DFT results

BiSbBr6 in R3 by PBE+D3(BJ) => lattice parameter along the a axis 7.070 Å, c 19.10 Å